| crystal | system | functional | remark | result |
|---|---|---|---|---|
| gaseous SnCl3(OCH2CF3) | name: trichloro(2,2,2-trifluoroethoxo)tin | ωB97M-V//ωB97X-D3(BJ) | - | Cl 3p share of the extra electron's orbital in the relaxed anion 44 %; Sn 5s share of the extra electron's orbital in the relaxed anion 34 %; Sn 5p share of the extra electron's orbital in the relaxed anion 15 %; root-mean-square radius of the extra electron's orbital in the relaxed anion 2.3 Å |
| fluorosilicate glass (SiOF) with 7 atomic percent fluorine (model composition Si36F8O68) | one triplet O2 molecule, closest guest–host pair O···F at 2.64 Å, in one cell's bottleneck centred 2.51 Å from the nearest atom of the glass without the guest | r2SCAN+rVV10 | not checked against measurements; the glass is a bond-switching model; the search can miss sites where the gas takes an electron or reacts | barrier to permeation (highest point of the easiest path through the glass, relative to the free gas) -0.02 eV; barrier to diffusion (highest point of the easiest path through the glass, relative to the lowest site) 0.27 eV; zero-point correction to the barrier to permeation 0.04 eV |
| gas-phase dissociation GeMe3(CH2Ph) → GeMe3 + CH2Ph | - | ωB97M-V//ωB97X-D3(BJ) | not checked against measurements | bond dissociation energy at 0 K 2.99 eV |
| low-k organosilicate glass (SiCOH) with a 2:3 CH3:Si ratio (Si27C18O45H54 supercell) | reaction Si-CH3 + HCl → Si-Cl + CH4 of one molecule with one Si-CH3 bond, pre-reaction complex at one 1.83 Å Si–C bond chosen for a low-energy transition state, attacked Si bonded to 3 O and 1 C, leaving C bonded to 3 H and 1 Si at 111°, 111° and 111° to that bond | r2SCAN+rVV10 | the glass is a bond-switching model | distance from the attacked Si to the leaving C 1.84 Å; distance from the attacked Si to the molecule's Cl 3.52 Å; distance from the molecule's Cl to the transferred H 1.29 Å; distance from the leaving C to the transferred H 3.08 Å |